With r2SCAN+rVV10, we obtain for InAgGeS4 (I-4, tetragonal) a shear modulus of 20 GPa and a modulus of elasticity in tension of 50 GPa.
With DFT-HSE06, we obtain for NdAgOS (P4/nmm) a cell volume per atom of 18.3 A^3/atom.
Calculations on Sr2Ni intermetallic (C2/m, monoclinic) with r2SCAN+rVV10 yield a density ρ of 3.54 g/cm3, an energy above the convex hull of competing phases of 34 meV per atom, a cohesive energy of 2.91 eV per atom and a DOS(EF) of 0.57 per eV per atom.
With DFT-HSE06, we obtain for β-TiBa2O4 (carriers: electrons) a smallest vertical energy difference, up to 5 eV, between the electron band and the next band near the conduction band edge in HSE06 of 0.17 eV.
Calculations on a (210)-oriented surface of gallium aluminum nitride Ga3AlN4 (Pmn21, orthorhombic) with DFT-r2SCAN yield a surface energy γ of 2.00 J/m2.
Calculations on the (332) surface of Zr2Ga (I4/mcm) with DFT-r2SCAN yield a WF of 3.97 eV.
With DFT-r2SCAN, we obtain for the zirconium tin phosphide Zr5Sn3P (P63/mcm, hexagonal) a calculated band gap Eg of 0.00 eV.
With r2SCAN, with independent particles, we obtain for Tc4Al11 intermetallic (P-1, triclinic) a k_film(365 nm) of 2.31 and a film n at 365 nm of 3.78.
Calculations on the tantalum niobium telluride TaNb3Te8 (P-3m1, trigonal) (spin polarization neglected) with vdW-DF3-opt2 yield a cell volume per atom of 26.5 A^3/atom.
Calculations on the silver cadmium indium selenide AgCdInSe3 (Cm, monoclinic) with TASK yield a calculated offset of the lowest direct gap above the band gap from the TASK meta-GGA of 0.00 eV.
With r2SCAN+U, we obtain for infinite-layer CuBaO2 a calculated band gap Eg of 0.47 eV.
Calculations on Cd5Se4S (P3m1, trigonal) with DFT-r2SCAN yield a cell volume per atom of 28.1 A^3/atom.
Calculations on Ca3Lu4O9 (R3) with DFT-r2SCAN yield a κL along the highest-κ direction at 300 K (r2SCAN, BTE) of 3.76 W/(m·K).
With Boltzmann equation in r2SCAN, with Os's mass set to 101.1, we obtain for OsSn intermetallic (P213, cubic) (temperature: 300, grain: 50, mass of: Os, mass: 101.1) a relative coherence contribution to the lattice thermal conductivity at 300 K (BTE, r2SCAN, one element's mass changed) of 3.73 %, a four-phonon scattering fraction for heat-carrying modes at 300 K from the Boltzmann transport equation with r2SCAN and an altered atomic mass for one element of 4.8 %, a mean free path Λ50 at which the normalized cumulative κ_lat reaches 0.5 (r²SCAN BTE, one element's mass modified, T = 300 K) of 17.2 nm, a BTE-calculated LTC along the a axis at 300 K using r2SCAN with one element assigned a different mass of 4.43 W/(m·K), a κL along b at 300 K (r2SCAN, phonon BTE, modified mass for one element) of 4.43 W/(m·K) and a phonon thermal conductivity in the c direction at 300 K from the BTE with r2SCAN force constants and one element assigned a different mass of 4.43 W/(m·K).
Calculations on ZrSb (Cmcm) with rev-vdW-DF2 yield a density ρ of 7.55 g/cm3, an energy above the convex hull of competing phases of 9 meV per atom and a DOS(EF) of 0.71 per eV per atom.
Calculations on FeSrSbO5 (Pbam, orthorhombic) with DFT-r2SCAN yield a net spin moment of 0.00 Bohr magnetons per atom.